{"formula": "HgSrBaAs2", "sg": "Cmc2_1, orthorhombic", "xc": "MS-B86bl", "formation energy per atom [eV/atom]": -0.98}
{"formula": "InPtF6", "sg": "C2/m, monoclinic", "xc": "DFT (LDA)", "remark": "doubtful: it includes the strain energy of another functional's geometry", "formation energy per atom [eV/atom]": -1.87}